Calculations on an In atom (bonded to 6 O at 2.11 to 2.36 Å) in amorphous 5:1:6 indium-gallium-zinc oxide (defect-free, quenched sample 7) with r2SCAN meta-GGA (remark: such values missed their lab check, which had only other elements; a learned potential made the glass; the sign means little, as η is near 1) yield a quadrupole coupling C_Q of ¹¹⁵In of 169 MHz and a field-gradient asymmetry η of 0.90.
Calculations on an O vacancy with one H 3.6 Å away (charge 0; as H on metal; the missing O was bonded to 3 In and 1 Ga; the metals nearest to the vacant site are Zn at 1.7 Å, Ga at 1.8 Å, In at 2.5 Å, Zn at 2.9 Å and Zn at 3.5 Å) in amorphous 3:1:2 indium-gallium-zinc oxide with r2SCAN meta-GGA (remark: not checked against measurements; a learned potential made the glass; this form is never the stable one in HSE06) yield a standard deviation of the whole ESR pattern from In, Ga and H hyperfine splittings of 64.5 mT, a standard deviation of the whole ESR pattern from In, Ga and H hyperfine splittings (without the nucleus that adds most) of 19.6 mT and a participation ratio of the spin (as a share of a cell of about 170 atoms) of 0.048.
Calculations on an O atom (bonded to 3 Ga; 1.89 Å from the defect) at interstitial H (charge -1; as a hydroxyl; nearest metals Ga at 2.2 Å, Zn at 2.5 Å, Ga at 2.5 Å, Ga at 2.7 Å and Ga at 3.1 Å) in amorphous Ga-Zn oxide (Ga:Zn = 5:1) with HSE06 on r²SCAN geometries (remark: such values missed their lab check; a learned potential made the glass; metals trap two of the electrons; includes a lasting rearrangement of the glass) yield a quadrupole coupling C_Q of ¹⁷O of 4.60 MHz.
Calculations on C on Si's site next to Mg on Si's site in 4H-SiC (P63mc) (4H polytype, charge -1, spin 1/2, on the quasi-cubic site of Si and the quasi-cubic site of Si, about C1 symmetry, nucleus: C with 4 C at 1.57 to 1.67 Å, part of the defect, 1.57 Å from the atom with the most spin) with r²SCAN on HSE06 geometries yield a net spin on the atom (in its Voronoi cell) of -0.006 electrons.
Calculations on one impact of a neutral 5 eV Cl atom on reconstructed bare β-Si3N4(0001) (incident along the normal, on a line that passes 1.78 Å from N 0.8 Å below the top and 0.46 Å from Si 1.9 Å below the top, slab at 0 K, at the moment of the greatest force on the projectile) with PBEsol on r²SCAN geometries (remark: not checked against measurements; one trajectory, not a mean) yield a potential energy (relative to the slab at rest and the projectile far away) of 2.40 eV.
With HSE06-D3(BJ)//r²SCAN+rVV10, we obtain for the reaction O-H* + Si2Cl6 → O-Si(SiCl3)Cl2* + HCl (first ligand exchange; SiCl3 = trichlorosilyl) on α-quartz SiO2(0001) with 9.7 geminal silanols per nm² (1.44 nm² cell) (remark: r2SCAN+rVV10 missed its lab check on barriers; a higher saddle may lie on the way; the saddle covers only part of the step) an activation barrier (from the adsorbed state) of 0.92 eV, a transition-state energy (relative to the separated reactants) of 0.35 eV, a reverse barrier (from the adsorbed products) of 0.95 eV and an overall barrier (largest rise from any state to a later one, desorption included) of 0.92 eV.
With ωB97M-V/SMD//B3LYP-D4, we obtain for the aqueous cleavage of the W-O bond of WO2(OH)-OWO2OH (a cluster model of WO3) by H2PO4⁻ (3 further explicit waters, etchant at 1 mol/L, a path on which the metal first binds the new group) (remark: this method missed its lab check; includes the metal's uptake of water; the metal may hold too few waters; forms with a further bridge, which can be much lower, were left out) an electronic energy of the reactant complex relative to the separated reactants of -127.7 kJ/mol, an electronic energy of the first transition state relative to the separated reactants (W-O forms) of -119.6 kJ/mol, an electronic energy of the first intermediate relative to the separated reactants (with the bond whole and a new group other than water on the metal) of -143.9 kJ/mol, an electronic energy of the second transition state relative to the separated reactants (W-O forms) of -137.0 kJ/mol, an electronic energy of the second intermediate relative to the separated reactants (with the bond whole and a new group other than water on the metal) of -156.2 kJ/mol and an electronic energy of the third transition state relative to the separated reactants (W-O breaks) of -112.4 kJ/mol.
Calculations on the gas-phase dissociative ionization W(CO)4(thf) + e⁻ → W(CO)4⁺ + C4H8O + 2 e⁻ (thf: tetrahydrofuran) with ωB97M-V//ωB97X-D3(BJ) (remark: not checked against measurements; far from the other functionals) yield a thermochemical threshold energy at 0 K of 9.39 eV.
Calculations on the O atom (of those within 4 Å) whose 1s level changes most at an O vacancy (charge 0) in amorphous InGaO_x (In/Ga = 1/1) with r²SCAN with a full core hole (remark: such values missed their lab check; a learned potential made the glass; some sites may ionize in a larger cell; some sites aren't minima in HSE06; some sites include a lasting rearrangement of the glass) yield a shift of the centroid of the O K-edge absorption (relative to the same atom without the defect, mean over the 3 sites where it's bonded to 2 In and 2 Ga) of -0.34 eV, a shift of the centroid of the O K-edge absorption (relative to the same atom without the defect, mean over the 3 sites where it's bonded to 3 In) of 0.18 eV, a shift of the centroid of the O K-edge absorption (relative to the same atom without the defect, mean over the 3 sites where it's bonded to 3 In and 1 Ga) of -0.16 eV and a shift of the centroid of the O K-edge absorption (relative to the same atom without the defect, mean over the 5 sites where it's bonded to 1 In and 2 Ga) of 0.07 eV.
With HSE06 on r²SCAN geometries, we obtain for an In atom (bonded to 5 O; to 6 O without the defect; 3.71 Å from the defect) at interstitial H (charge -1; as H on metal; nearest metals Ga at 1.6 Å, In at 2.3 Å, In at 2.9 Å, In at 3.5 Å and In at 3.6 Å) in amorphous InGaO_x (In/Ga = 2/1) (remark: such values missed their lab check, which had only other elements; a learned potential made the glass; usually not the lowest form at this charge; includes a lasting rearrangement of the glass) a quadrupole coupling C_Q of ¹¹⁵In of 503 MHz.
Calculations on the aqueous cleavage of the Si-O bond of Si(C2H5)(CH3)2-OSiH3 (a cluster model of a silylated oxide or low-k film) by water (helped by H3PO4) (3 further explicit waters, etchant at 1 mol/L, direct path with no adduct) with LC-ωPBE-D3(BJ)/SMD//B3LYP-D4 (remark: this method missed its lab check; the change with temperature is unreliable) yield a log10 of the Eyring rate per bond in s⁻¹ (80 °C, 1 mol/L of etchant) of -3.6 and a log10 of the Eyring rate per bond in s⁻¹ (160 °C, 1 mol/L of etchant) of -2.4.
With optB88-vdW//rev-vdW-DF2, we obtain for NH2 on the (10-15) face of ruthenium precovered by N,N′-dimethylacetamidinate at 2.4 per nm² (1.69 nm² cell, Me-amd: N,N'-dimethylacetamidinate) (remark: the same calculation in rev-vdW-DF2 missed its lab check on clean surfaces; the clean surface's cell may differ in width) a change in adsorption energy from the clean surface (positive if weaker) of 0.49 eV.
With r2SCAN meta-GGA, we obtain for the hydrogen-aluminum pair (H_{i}–Al_{Ge}) in alpha-quartz GeO2 (charge 0, C1 symmetry, local vibrational mode: the 4th highest of 6, in a phonon gap) a share of the mode's kinetic energy (on a nearby Ge, the lower in share of 2 such) of 0.02.
With PBEsol on HSE06 geometries, we obtain for iridium incorporated on the gallium sublattice (Ir_{Ga}) in GaN (charge +1, spin 1/2, about Cs symmetry, nucleus: Ga with 4 N at 1.93 to 1.99 Å, 3.13 Å from the atom with the most spin, mean of 2 alike) a quadrupole coupling eQVzz/h of ⁶⁹Ga of 14.3 MHz and a net spin on the atom (in its Voronoi cell) of 0.001 electrons.
With r²SCAN molecular dynamics, we obtain for one impact of a neutral 25 eV Ar atom on H-terminated Si0.5Ge0.5(100)-(2×1) (one H per dimer atom) (incident along the normal, aimed at a point 0.1 Å from the highest Si atom, on a line that passes 0.50 Å from H 1.4 Å above the top and 0.10 Å from Si at the top, slab at 0 K) (remark: one trajectory, not a mean) a greatest recoil energy of any of the slab's H atoms of 2.41 eV.
Calculations on iridium incorporated on the titanium sublattice (Ir_{Ti}) in tetragonal TiSrO3 (I4/mcm, #140) (charge 0, spin 1/2, about C1 symmetry, nucleus: O with 1 Ti at 1.94 Å, 1 Ir at 1.97 Å and 2 Sr at 2.67 to 2.70 Å, 1.97 Å from the atom with the most spin, mean of 2 alike) with r²SCAN on HSE06 geometries (remark: some of the distortion may be the host's own) yield a quadrupole coupling eQVzz/h of ¹⁷O of -4.64 MHz and a net spin on the atom (in its Voronoi cell) of 0.077 electrons.
With r²SCAN+rVV10, we obtain for the band of the symmetric Mo-F stretch of F bonded to Mo (one mode per cell) at the reacting site after the step O-MoF5* + H2O → O-MoF4(OH)* + HF (earlier: MoF6 binds at O-H and loses F as HF) on α-Al2O3(0001) (hydroxylated, bridging OH: 15.3 nm⁻²) (1.4 nm² cell) (remark: the product may have lower forms) a mean length of the stretching bonds of 1.893 Å and a Cartesian force constant between the bond's two atoms (along the bond) of 17.6 eV/Å².
Calculations on a Si dangling bond (backed by three Si, a model of the Pb1 centre) near the interface of SiO2 on Si(001) (model 3) (1.0 Å into the Si from interface 1, total charge -1, reaction: Si-H → bare Si + H in a nearby bond) with HSE06 hybrid DFT (remark: one path at one site in one model; the bonds that change differ from those named; this method missed its lab check) yield an energy of the transition state relative to the neutral passivated site alone and an electron at the conduction edge of Si of 2.46 eV and an energy of the final state relative to the neutral passivated site alone and an electron at the conduction edge of Si of 2.24 eV.
With PBE0-D3(BJ)//ωB97X-D3(BJ), we obtain for the gas-phase abstraction Ti(N(CH3)2)2Cl2 + SiH3 → Ti(N(CH3)2)2Cl + SiH3Cl (remark: the same calculation in ωB97M-V missed its lab check on transition metals' reaction enthalpies) a reaction enthalpy at 298 K of -15.6 kJ/mol.
Calculations on phosphorus incorporated on the oxygen sublattice (P_{O}) in ZrSiO4 (I41/amd, #141) with r2SCAN meta-GGA yield a unpaired electrons (charge +7) of 0.0, a unpaired electrons (charge +5) of 0.0, a unpaired electrons (charge +3) of 0.0, a unpaired electrons (charge +1) of 0.0, a unpaired electrons (charge 0) of 1 and a unpaired electrons (charge -1) of 0.0.
Calculations on the gas-phase dissociative ionization e⁻ + PMe2(SMe) → PMe2 + SMe⁺ (rearranged) + 2 e⁻ with B2GP-PLYP-D3(BJ)//ωB97X-D3(BJ) (remark: not checked against measurements) yield a thermochemical threshold energy at 0 K of 10.70 eV.
Calculations on copper in an interstitial position (Cu_{i}) in stibnite Sb2S3 (Pnma, #62) with r²SCAN+rVV10 with HSE06 band edges (remark: a lower state may be missing; a charge may not be stable) yield a highest stable charge of 3 e.
With harmonic transition-state theory on optB88-vdW//rev-vdW-DF2, we obtain for the reaction Ni(iPr-dad)* → Ni(CH3CH(CH3)NCHCHNC(CH3)CH3)* + H* on Ni/Si-terminated NiSi(010) (axes b < a < c) (iPr-dad: 1,4-diisopropyl-1,4-diazabutadiene) (remark: the same calculation in rev-vdW-DF2 missed its lab check on barriers) a log10 of the backward rate constant in s⁻¹ (300 °C, per site at unit coverages) of 6.3.
With r2SCAN meta-GGA, we obtain for an In atom (bonded to 6 O; 3.89 Å from the defect) at interstitial H (charge +1; as a hydroxyl; nearest metals Zn at 2.5 Å, Zn at 2.5 Å, Zn at 2.6 Å, In at 2.7 Å and In at 3.2 Å) in amorphous 2:1:3 indium-gallium-zinc oxide (remark: not checked against measurements; a learned potential made the glass; includes a lasting rearrangement of the glass; without the cell's charged background, about 0.2 eV higher per unit of positive charge; with the core hole its sign may differ) an initial-state In 1s binding-energy shift (relative to its element's mean in the defect-free film) of 0.38 eV and an initial-state In 1s binding-energy shift (relative to the same atom without the defect) of 0.21 eV.